{"compound": "Li2PdIn", "space_group": "F-43m", "system": "r2SCAN structure", "method": "r2SCAN + spin-orbit coupling + Boltzmann transport with a constant mean free path", "remark": "the same calculation in r2SCAN missed its lab check; the mean Hall coefficient's sign depends on the scattering that is assumed", "ordinary Hall coefficient for ω_cτ ≪ 1 at 295 K (R_H < 0 for electrons) [×10⁻¹⁰ m³/C]": -0.060}
{"compound": "Pt5SnP", "space_group": "P4/mmm", "system": "r2SCAN structure", "method": "HSE06 + Boltzmann transport with a constant relaxation time", "remark": "the same calculation in r2SCAN missed its lab check on Hall coefficients for a constant mean free path; the lattice has imaginary phonons at 295 K in one or more functionals; a component's sign depends on the scattering that is assumed", "ordinary low-field Hall coefficient R_H for B ∥ a at 295 K (negative for electrons) [×10⁻¹⁰ m³/C]": 1.36, "ordinary weak-field Hall coefficient at 295 K with the field along the c axis (negative for electron-like carriers) [×10⁻¹⁰ m³/C]": -2.92, "directionally averaged low-field Hall coefficient R_0 at T = 295 K [×10⁻¹⁰ m³/C]": -0.067}
{"compound": "ScAgGe", "space_group": "P-62m", "system": "r2SCAN structure", "method": "r2SCAN + spin-orbit coupling + Boltzmann transport with a constant mean free path", "remark": "the same calculation in r2SCAN missed its lab check; the mean Hall coefficient's sign depends on the scattering that is assumed; so anisotropic that a polycrystal's value can lie far from the mean", "ordinary low-field Hall coefficient R_H for B ∥ a at 295 K (negative for electrons) [×10⁻¹⁰ m³/C]": -44.9, "ordinary weak-field Hall coefficient at 295 K with the field along the c axis (negative for electron-like carriers) [×10⁻¹⁰ m³/C]": 62.6, "directionally averaged low-field Hall coefficient R_0 at T = 295 K [×10⁻¹⁰ m³/C]": -9.09}
{"compound": "Y3AlC3", "space_group": "Pmma", "system": "r2SCAN structure, axes b < a < c", "method": "r2SCAN + Boltzmann transport with a constant relaxation time", "remark": "this method missed its lab check on Hall coefficients for a constant mean free path; without dispersion, so weakly bound layers or chains may lie too far apart; the mean Hall coefficient's sign depends on the scattering that is assumed; so anisotropic that a polycrystal's value can lie far from the mean", "ordinary low-field Hall coefficient R_H for B ∥ a at 295 K (negative for electrons) [×10⁻¹⁰ m³/C]": 0.504, "ordinary low-field Hall coefficient R_H for B ∥ b at 295 K (negative for electrons) [×10⁻¹⁰ m³/C]": -4.93, "ordinary weak-field Hall coefficient at 295 K with the field along the c axis (negative for electron-like carriers) [×10⁻¹⁰ m³/C]": -0.070, "directionally averaged low-field Hall coefficient R_0 at T = 295 K [×10⁻¹⁰ m³/C]": -1.50}
{"compound": "CaAgBi", "space_group": "P63/mmc", "system": "r2SCAN structure", "method": "HSE06 + Boltzmann transport with a constant mean free path", "remark": "the same calculation in r2SCAN missed its lab check; without dispersion, so weakly bound layers or chains may lie too far apart; its Fermi surface is small, so slight doping could change this greatly; the mean Hall coefficient's sign depends on the scattering that is assumed; so anisotropic that a polycrystal's value can lie far from the mean", "ordinary low-field Hall coefficient R_H for B ∥ a at 295 K (negative for electrons) [×10⁻¹⁰ m³/C]": -972, "ordinary weak-field Hall coefficient at 295 K with the field along the c axis (negative for electron-like carriers) [×10⁻¹⁰ m³/C]": -916, "directionally averaged low-field Hall coefficient R_0 at T = 295 K [×10⁻¹⁰ m³/C]": -953}
{"compound": "C40 VSi2", "space_group": "P6222", "system": "r2SCAN structure", "method": "r2SCAN + Boltzmann transport with a constant relaxation time", "remark": "this method missed its lab check on Hall coefficients for a constant mean free path", "ordinary low-field Hall coefficient R_H for B ∥ a at 295 K (negative for electrons) [×10⁻¹⁰ m³/C]": -3.40, "ordinary weak-field Hall coefficient at 295 K with the field along the c axis (negative for electron-like carriers) [×10⁻¹⁰ m³/C]": 1.53, "directionally averaged low-field Hall coefficient R_0 at T = 295 K [×10⁻¹⁰ m³/C]": -1.75}
{"compound": "ScNi4Sn", "space_group": "F-43m", "system": "r2SCAN structure", "method": "LAK + Boltzmann transport with a constant mean free path", "remark": "the same calculation in r2SCAN missed its lab check", "ordinary Hall coefficient for ω_cτ ≪ 1 at 295 K (R_H < 0 for electrons) [×10⁻¹⁰ m³/C]": 1.68}
{"compound": "Li3Ga2", "space_group": "R-3m", "system": "r2SCAN structure", "method": "PBEsol + Boltzmann transport with a constant mean free path", "remark": "the same calculation in r2SCAN missed its lab check", "ordinary low-field Hall coefficient R_H for B ∥ a at 295 K (negative for electrons) [×10⁻¹⁰ m³/C]": 1.98, "ordinary weak-field Hall coefficient at 295 K with the field along the c axis (negative for electron-like carriers) [×10⁻¹⁰ m³/C]": 5.39, "directionally averaged low-field Hall coefficient R_0 at T = 295 K [×10⁻¹⁰ m³/C]": 3.12}
{"compound": "Lu5Si3C", "space_group": "P63/mcm", "system": "r2SCAN structure", "method": "PBEsol + Boltzmann transport with a constant mean free path", "remark": "the same calculation in r2SCAN missed its lab check; a component's sign depends on the scattering that is assumed; so anisotropic that a polycrystal's value can lie far from the mean", "ordinary low-field Hall coefficient R_H for B ∥ a at 295 K (negative for electrons) [×10⁻¹⁰ m³/C]": 8.10, "ordinary weak-field Hall coefficient at 295 K with the field along the c axis (negative for electron-like carriers) [×10⁻¹⁰ m³/C]": -7.70, "directionally averaged low-field Hall coefficient R_0 at T = 295 K [×10⁻¹⁰ m³/C]": 2.83}
{"compound": "LuRhGe", "space_group": "Pnma", "system": "r2SCAN structure, axes b < a < c", "method": "LAK + Boltzmann transport with a constant relaxation time", "remark": "the same calculation in r2SCAN missed its lab check on Hall coefficients for a constant mean free path", "ordinary low-field Hall coefficient R_H for B ∥ a at 295 K (negative for electrons) [×10⁻¹⁰ m³/C]": 3.65, "ordinary low-field Hall coefficient R_H for B ∥ b at 295 K (negative for electrons) [×10⁻¹⁰ m³/C]": 2.42, "ordinary weak-field Hall coefficient at 295 K with the field along the c axis (negative for electron-like carriers) [×10⁻¹⁰ m³/C]": -2.98, "directionally averaged low-field Hall coefficient R_0 at T = 295 K [×10⁻¹⁰ m³/C]": 1.03}
{"compound": "CaPb3", "space_group": "Pm-3m", "system": "r2SCAN structure", "method": "LAK + Boltzmann transport with a constant mean free path", "remark": "the same calculation in r2SCAN missed its lab check; the lattice has imaginary phonons at 295 K in one or more functionals", "ordinary Hall coefficient for ω_cτ ≪ 1 at 295 K (R_H < 0 for electrons) [×10⁻¹⁰ m³/C]": -25.2}
{"compound": "ZrCuSi", "space_group": "Pnma", "system": "r2SCAN structure, axes b < a < c", "method": "LAK + Boltzmann transport with a constant relaxation time", "remark": "the same calculation in r2SCAN missed its lab check on Hall coefficients for a constant mean free path", "ordinary low-field Hall coefficient R_H for B ∥ a at 295 K (negative for electrons) [×10⁻¹⁰ m³/C]": 3.96, "ordinary low-field Hall coefficient R_H for B ∥ b at 295 K (negative for electrons) [×10⁻¹⁰ m³/C]": 4.24, "ordinary weak-field Hall coefficient at 295 K with the field along the c axis (negative for electron-like carriers) [×10⁻¹⁰ m³/C]": 2.76, "directionally averaged low-field Hall coefficient R_0 at T = 295 K [×10⁻¹⁰ m³/C]": 3.65}
{"compound": "SrAu2Al2", "space_group": "P4/nmm", "system": "r2SCAN structure", "method": "HSE06 + Boltzmann transport with a constant mean free path", "remark": "the same calculation in r2SCAN missed its lab check; the mean Hall coefficient's sign depends on the scattering that is assumed; so anisotropic that a polycrystal's value can lie far from the mean", "ordinary low-field Hall coefficient R_H for B ∥ a at 295 K (negative for electrons) [×10⁻¹⁰ m³/C]": -0.311, "ordinary weak-field Hall coefficient at 295 K with the field along the c axis (negative for electron-like carriers) [×10⁻¹⁰ m³/C]": 1.01, "directionally averaged low-field Hall coefficient R_0 at T = 295 K [×10⁻¹⁰ m³/C]": 0.129}
{"compound": "NaSn2As2", "space_group": "R-3m", "system": "r2SCAN structure", "method": "r2SCAN + Boltzmann transport with a constant relaxation time", "remark": "this method missed its lab check on Hall coefficients for a constant mean free path; without dispersion, so weakly bound layers or chains may lie too far apart; the mean Hall coefficient's sign depends on the scattering that is assumed; so anisotropic that a polycrystal's value can lie far from the mean", "ordinary low-field Hall coefficient R_H for B ∥ a at 295 K (negative for electrons) [×10⁻¹⁰ m³/C]": -8.21, "ordinary weak-field Hall coefficient at 295 K with the field along the c axis (negative for electron-like carriers) [×10⁻¹⁰ m³/C]": -5.50, "directionally averaged low-field Hall coefficient R_0 at T = 295 K [×10⁻¹⁰ m³/C]": -7.31}
{"compound": "D022 NbPd3", "space_group": "I4/mmm", "system": "r2SCAN structure", "method": "LAK + Boltzmann transport with a constant relaxation time", "remark": "the same calculation in r2SCAN missed its lab check on Hall coefficients for a constant mean free path", "ordinary low-field Hall coefficient R_H for B ∥ a at 295 K (negative for electrons) [×10⁻¹⁰ m³/C]": 2.98, "ordinary weak-field Hall coefficient at 295 K with the field along the c axis (negative for electron-like carriers) [×10⁻¹⁰ m³/C]": 4.33, "directionally averaged low-field Hall coefficient R_0 at T = 295 K [×10⁻¹⁰ m³/C]": 3.43}
{"compound": "Lu3Cu4Ge4", "space_group": "Immm", "system": "r2SCAN structure, axes a < b < c", "method": "r2SCAN + spin-orbit coupling + Boltzmann transport with a constant relaxation time", "remark": "the same calculation in r2SCAN missed its lab check on Hall coefficients for a constant mean free path; a component's sign depends on the scattering that is assumed; so anisotropic that a polycrystal's value can lie far from the mean", "ordinary low-field Hall coefficient R_H for B ∥ a at 295 K (negative for electrons) [×10⁻¹⁰ m³/C]": 5.81, "ordinary low-field Hall coefficient R_H for B ∥ b at 295 K (negative for electrons) [×10⁻¹⁰ m³/C]": -0.174, "ordinary weak-field Hall coefficient at 295 K with the field along the c axis (negative for electron-like carriers) [×10⁻¹⁰ m³/C]": 9.44, "directionally averaged low-field Hall coefficient R_0 at T = 295 K [×10⁻¹⁰ m³/C]": 5.03}
{"compound": "Ir3Sn7", "space_group": "Im-3m", "system": "r2SCAN structure", "method": "r2SCAN + Boltzmann transport with a constant relaxation time", "remark": "this method missed its lab check on Hall coefficients for a constant mean free path", "ordinary Hall coefficient for ω_cτ ≪ 1 at 295 K (R_H < 0 for electrons) [×10⁻¹⁰ m³/C]": 161}
{"compound": "Ca2Au2Pb", "space_group": "P4/mbm", "system": "r2SCAN structure", "method": "PBEsol + Boltzmann transport with a constant relaxation time", "remark": "the same calculation in r2SCAN missed its lab check on Hall coefficients for a constant mean free path; the mean Hall coefficient's sign depends on the scattering that is assumed", "ordinary low-field Hall coefficient R_H for B ∥ a at 295 K (negative for electrons) [×10⁻¹⁰ m³/C]": -0.099, "ordinary weak-field Hall coefficient at 295 K with the field along the c axis (negative for electron-like carriers) [×10⁻¹⁰ m³/C]": 4.92, "directionally averaged low-field Hall coefficient R_0 at T = 295 K [×10⁻¹⁰ m³/C]": 1.57}
{"compound": "SrPtSb", "space_group": "P-6m2", "system": "r2SCAN structure", "method": "PBEsol + Boltzmann transport with a constant relaxation time", "remark": "the same calculation in r2SCAN missed its lab check on Hall coefficients for a constant mean free path; without dispersion, so weakly bound layers or chains may lie too far apart; so anisotropic that a polycrystal's value can lie far from the mean", "ordinary low-field Hall coefficient R_H for B ∥ a at 295 K (negative for electrons) [×10⁻¹⁰ m³/C]": 2.15, "ordinary weak-field Hall coefficient at 295 K with the field along the c axis (negative for electron-like carriers) [×10⁻¹⁰ m³/C]": 6.40, "directionally averaged low-field Hall coefficient R_0 at T = 295 K [×10⁻¹⁰ m³/C]": 3.57}
{"compound": "Mo2CoB2", "space_group": "Immm", "system": "axes a < b < c", "method": "r2SCAN + Boltzmann transport with electron-phonon scattering", "remark": "this method missed its lab check on Hall coefficients for a constant mean free path", "ordinary low-field Hall coefficient R_H for B ∥ a at 295 K (negative for electrons) [×10⁻¹⁰ m³/C]": 0.484, "ordinary low-field Hall coefficient R_H for B ∥ b at 295 K (negative for electrons) [×10⁻¹⁰ m³/C]": -1.78, "ordinary weak-field Hall coefficient at 295 K with the field along the c axis (negative for electron-like carriers) [×10⁻¹⁰ m³/C]": 2.18, "directionally averaged low-field Hall coefficient R_0 at T = 295 K [×10⁻¹⁰ m³/C]": 0.294, "phonon-limited μ_H at 295 K (from directional averages) [cm²/(V s)]": 1.5}
{"compound": "Li4RhH4", "space_group": "I4/m", "system": "r2SCAN structure", "method": "r2SCAN + Boltzmann transport with a constant mean free path", "remark": "this method missed its lab check; a component's sign depends on the scattering that is assumed", "ordinary low-field Hall coefficient R_H for B ∥ a at 295 K (negative for electrons) [×10⁻¹⁰ m³/C]": -0.481, "ordinary weak-field Hall coefficient at 295 K with the field along the c axis (negative for electron-like carriers) [×10⁻¹⁰ m³/C]": -9.01, "directionally averaged low-field Hall coefficient R_0 at T = 295 K [×10⁻¹⁰ m³/C]": -3.32}
{"compound": "Ba2BiSb2", "space_group": "Immm", "system": "r2SCAN structure, axes a < b < c", "method": "r2SCAN + Boltzmann transport with a constant mean free path", "remark": "this method missed its lab check; without dispersion, so weakly bound layers or chains may lie too far apart; a component's sign depends on the scattering that is assumed; so anisotropic that a polycrystal's value can lie far from the mean", "ordinary low-field Hall coefficient R_H for B ∥ a at 295 K (negative for electrons) [×10⁻¹⁰ m³/C]": 2.20, "ordinary low-field Hall coefficient R_H for B ∥ b at 295 K (negative for electrons) [×10⁻¹⁰ m³/C]": 30.3, "ordinary weak-field Hall coefficient at 295 K with the field along the c axis (negative for electron-like carriers) [×10⁻¹⁰ m³/C]": 8.92, "directionally averaged low-field Hall coefficient R_0 at T = 295 K [×10⁻¹⁰ m³/C]": 13.8}
{"compound": "boron carbide (B13C2)", "system": "r2SCAN structure", "method": "HSE06 + Boltzmann transport with a constant relaxation time", "remark": "the same calculation in r2SCAN missed its lab check on Hall coefficients for a constant mean free path", "ordinary low-field Hall coefficient R_H for B ∥ a at 295 K (negative for electrons) [×10⁻¹⁰ m³/C]": 1.12, "ordinary weak-field Hall coefficient at 295 K with the field along the c axis (negative for electron-like carriers) [×10⁻¹⁰ m³/C]": 0.410, "directionally averaged low-field Hall coefficient R_0 at T = 295 K [×10⁻¹⁰ m³/C]": 0.885}
{"compound": "Zr9Ni11", "space_group": "I4/m", "system": "r2SCAN structure", "method": "r2SCAN + Boltzmann transport with a constant mean free path", "remark": "this method missed its lab check; the bands' parts of the mean Hall coefficient nearly cancel, so unequal scattering could change even its sign", "ordinary low-field Hall coefficient R_H for B ∥ a at 295 K (negative for electrons) [×10⁻¹⁰ m³/C]": 3.81, "ordinary weak-field Hall coefficient at 295 K with the field along the c axis (negative for electron-like carriers) [×10⁻¹⁰ m³/C]": 7.32, "directionally averaged low-field Hall coefficient R_0 at T = 295 K [×10⁻¹⁰ m³/C]": 4.98}
{"compound": "ScPt2Sn", "space_group": "Fm-3m", "system": "r2SCAN structure", "method": "HSE06 + Boltzmann transport with a constant mean free path", "remark": "the same calculation in r2SCAN missed its lab check; the lattice has imaginary phonons at 295 K in one or more functionals", "ordinary Hall coefficient for ω_cτ ≪ 1 at 295 K (R_H < 0 for electrons) [×10⁻¹⁰ m³/C]": 0.427}
{"compound": "LaRhGe3", "space_group": "I4mm", "system": "r2SCAN structure", "method": "r2SCAN + Boltzmann transport with a constant relaxation time", "remark": "this method missed its lab check on Hall coefficients for a constant mean free path", "ordinary low-field Hall coefficient R_H for B ∥ a at 295 K (negative for electrons) [×10⁻¹⁰ m³/C]": 2.60, "ordinary weak-field Hall coefficient at 295 K with the field along the c axis (negative for electron-like carriers) [×10⁻¹⁰ m³/C]": 5.17, "directionally averaged low-field Hall coefficient R_0 at T = 295 K [×10⁻¹⁰ m³/C]": 3.45}
{"compound": "Pt3Ga", "space_group": "I4/mcm", "system": "r2SCAN structure", "method": "LAK + Boltzmann transport with a constant relaxation time", "remark": "the same calculation in r2SCAN missed its lab check on Hall coefficients for a constant mean free path; the lattice has imaginary phonons at 295 K in one or more functionals; the mean Hall coefficient's sign depends on the scattering that is assumed", "ordinary low-field Hall coefficient R_H for B ∥ a at 295 K (negative for electrons) [×10⁻¹⁰ m³/C]": 0.371, "ordinary weak-field Hall coefficient at 295 K with the field along the c axis (negative for electron-like carriers) [×10⁻¹⁰ m³/C]": 1.42, "directionally averaged low-field Hall coefficient R_0 at T = 295 K [×10⁻¹⁰ m³/C]": 0.720}
{"compound": "CaAuBi", "space_group": "P63mc", "system": "r2SCAN structure", "method": "PBEsol + Boltzmann transport with a constant mean free path", "remark": "the same calculation in r2SCAN missed its lab check; without dispersion, so weakly bound layers or chains may lie too far apart; the mean Hall coefficient's sign depends on the scattering that is assumed; so anisotropic that a polycrystal's value can lie far from the mean", "ordinary low-field Hall coefficient R_H for B ∥ a at 295 K (negative for electrons) [×10⁻¹⁰ m³/C]": -60.7, "ordinary weak-field Hall coefficient at 295 K with the field along the c axis (negative for electron-like carriers) [×10⁻¹⁰ m³/C]": -44.0, "directionally averaged low-field Hall coefficient R_0 at T = 295 K [×10⁻¹⁰ m³/C]": -55.1}
{"compound": "La4Al5Br2", "space_group": "Cmmm", "system": "r2SCAN structure, axes c < a < b", "method": "r2SCAN + spin-orbit coupling + Boltzmann transport with a constant relaxation time", "remark": "the same calculation in r2SCAN missed its lab check on Hall coefficients for a constant mean free path; so anisotropic that a polycrystal's value can lie far from the mean", "ordinary low-field Hall coefficient R_H for B ∥ a at 295 K (negative for electrons) [×10⁻¹⁰ m³/C]": -14.2, "ordinary low-field Hall coefficient R_H for B ∥ b at 295 K (negative for electrons) [×10⁻¹⁰ m³/C]": -14.4, "ordinary weak-field Hall coefficient at 295 K with the field along the c axis (negative for electron-like carriers) [×10⁻¹⁰ m³/C]": -8.08, "directionally averaged low-field Hall coefficient R_0 at T = 295 K [×10⁻¹⁰ m³/C]": -12.2}
{"compound": "Lu2Ni2In", "space_group": "Cmmm", "system": "r2SCAN structure, axes c < a < b", "method": "r2SCAN + Boltzmann transport with a constant relaxation time", "remark": "this method missed its lab check on Hall coefficients for a constant mean free path; a component's sign depends on the scattering that is assumed; so anisotropic that a polycrystal's value can lie far from the mean", "ordinary low-field Hall coefficient R_H for B ∥ a at 295 K (negative for electrons) [×10⁻¹⁰ m³/C]": -3.55, "ordinary low-field Hall coefficient R_H for B ∥ b at 295 K (negative for electrons) [×10⁻¹⁰ m³/C]": -0.051, "ordinary weak-field Hall coefficient at 295 K with the field along the c axis (negative for electron-like carriers) [×10⁻¹⁰ m³/C]": -1.51, "directionally averaged low-field Hall coefficient R_0 at T = 295 K [×10⁻¹⁰ m³/C]": -1.71}
{"compound": "MgPd2", "space_group": "Pnma", "system": "r2SCAN structure, axes b < a < c", "method": "r2SCAN + Boltzmann transport with a constant relaxation time", "remark": "this method missed its lab check on Hall coefficients for a constant mean free path; so anisotropic that a polycrystal's value can lie far from the mean", "ordinary low-field Hall coefficient R_H for B ∥ a at 295 K (negative for electrons) [×10⁻¹⁰ m³/C]": -4.71, "ordinary low-field Hall coefficient R_H for B ∥ b at 295 K (negative for electrons) [×10⁻¹⁰ m³/C]": -3.16, "ordinary weak-field Hall coefficient at 295 K with the field along the c axis (negative for electron-like carriers) [×10⁻¹⁰ m³/C]": -2.52, "directionally averaged low-field Hall coefficient R_0 at T = 295 K [×10⁻¹⁰ m³/C]": -3.46}
{"compound": "MoAl4", "space_group": "Cm", "system": "r2SCAN structure, axes c < a < b", "method": "LAK + Boltzmann transport with a constant mean free path", "remark": "the same calculation in r2SCAN missed its lab check; the mean Hall coefficient's sign depends on the scattering that is assumed; so anisotropic that a polycrystal's value can lie far from the mean", "directionally averaged low-field Hall coefficient R_0 at T = 295 K [×10⁻¹⁰ m³/C]": 5.48}